{"compound": "Zn2Ag2Ba", "space_group": "I4/mmm", "system": "(100) surface plane, d_slab = 7.1 Å", "method": "TM", "remark": "doubtful", "density of states within about 0.2 eV of the Fermi level [states/eV per atom]": 0.442}
{"compound": "In4AuPd", "space_group": "P4/mmm", "system": "(101) surface plane, d_slab = 14.9 Å", "method": "HISS", "density of states within about 0.2 eV of the Fermi level [states/eV per atom]": 0.359}
{"compound": "Ag8As", "space_group": "I4/mmm", "system": "(100) surface, 13.0 Å film", "method": "DFT-PBEsol", "density of states within about 0.2 eV of the Fermi level [states/eV per atom]": 0.354}
{"compound": "Hg5Mn2", "system": "film, in (100) orientation,, thickness ≈ 10 Å, Cd substituted for the outermost Hg", "method": "DFT-r2SCAN", "density of states within about 0.2 eV of the Fermi level [states/eV per atom]": 0.432, "spin polarisation near the Fermi level [%]": -21.98, "largest spin moment on one atom [μB]": 4.134}
{"compound": "AgAuMgBa", "space_group": "R3m", "system": "(11-20) surface plane, d_slab = 4.7 Å", "method": "DFT (LDA)", "density of states within about 0.2 eV of the Fermi level [states/eV per atom]": 0.371}
{"compound": "MoZrPdSe6", "space_group": "Cm", "system": "atomically thin sheet, 2 monolayers", "method": "HSEsol", "density of states within about 0.2 eV of the Fermi level [states/eV per atom]": 0.190}
{"compound": "Co2ZnSi", "space_group": "P4/mmm", "system": "(110) surface, 15.2 Å film", "method": "r²SCAN+rVV10", "density of states within about 0.2 eV of the Fermi level [states/eV per atom]": 0.601}
{"compound": "YRe4Si2", "space_group": "P42/mnm", "system": "(001) surface, 6.2 Å film", "method": "SG4", "density of states within about 0.2 eV of the Fermi level [states/eV per atom]": 0.724}
{"compound": "AlGa2Hf2", "space_group": "Fdd2", "system": "(100) surface plane, d_slab = 7.0 Å", "method": "DFT-HSE06", "density of states within about 0.2 eV of the Fermi level [states/eV per atom]": 0.466}
{"compound": "Bi4Ti", "space_group": "C2/c", "system": "(001) surface plane, d_slab = 9.0 Å", "method": "HISS", "density of states within about 0.2 eV of the Fermi level [states/eV per atom]": 0.464}
{"compound": "AlIn2NiIr2Ti3", "space_group": "Amm2", "system": "(010) surface plane, d_slab = 12.6 Å", "method": "DFT-r2SCAN", "density of states within about 0.2 eV of the Fermi level [states/eV per atom]": 0.676}
{"compound": "AuNb", "space_group": "P4/mmm", "method": "OFR2", "density of states within about 0.2 eV of the Fermi level [states/eV per atom]": 0.826, "mean Fermi velocity [10⁵ m/s]": 5.527}
{"compound": "RuAl6Si2", "space_group": "P-62m", "system": "(10-10) surface, 11.7 Å film", "method": "DFT-r2SCAN", "density of states within about 0.2 eV of the Fermi level [states/eV per atom]": 0.198}
{"compound": "Hf4Se5Te3", "space_group": "Pm", "system": "sheet, 1 layer", "method": "DFT (LDA)", "density of states within about 0.2 eV of the Fermi level [states/eV per atom]": 0.137}
{"compound": "TiNb2Mo", "space_group": "F-43m", "method": "r²SCAN+rVV10", "density of states within about 0.2 eV of the Fermi level [states/eV per atom]": 1.468, "mean Fermi velocity [10⁵ m/s]": 4.595}
{"compound": "Pt2Rh7", "space_group": "P-31m", "system": "(0001) surface plane, d_slab = 13.2 Å", "method": "DFT-PBEsol", "density of states within about 0.2 eV of the Fermi level [states/eV per atom]": 1.550}